formula	symmetry	system	functional	calculated Eg [eV]	experiment
Ga2AsSb	P3m1	-	revPBE	0.0	GaAs0.5Sb0.5 (alloy, F-43m): band gap 0.81 eV
WTe2	-	sheet, +1% uniaxial strain in its plane, at right angles to a shortest lattice vector	WC	0.0	-
GeSc2Te4	R3m, no. 160	-	HSE03	0.0	-
monoclinic InSe	C2/m	+0.75% biaxial strain in the (010) plane	HSE06@PBE	1.0	unstrained InSe (phase not stated): band gap 1.2 eV
K4PbCS	R3m	-	PBE+D3	1.0	-
RuCo2Si6	Immm	-	LAK	0.0	-
WO3	Pm-3m, no. 221	+2% strain applied along the [001] axis	HSE06@PBE	2.1	unstrained WO3 (monoclinic, P21/c): band gap 2.8 eV
AlB3N4	Imm2	-	PBE+D3(BJ)	2.9	-
cubic TiBaO3	-	-4.5% isotropic strain within the (110) plane	HSE	2.9	unstrained TiBaO3 (Pm-3m): band gap 3.41 eV (thermal gap from high-temperature equilibrium conductivity (above 600 C), conductivity minimum vs PO2)
wurtzite BP	P63mc	-1% biaxial strain in the (0001) plane	GLLB-SC	1.5	unstrained BP (F-43m): band gap 2.0 eV (298 K)
Al2GaInO6	Cm, no. 8	-2% isotropic strain within the (010) plane	r²SCAN	3.8	-
Hg2CdZnS2Te2	P3m1, no. 156	-2% isotropic strain within the (0001) plane	DFT-LDA	0.0	-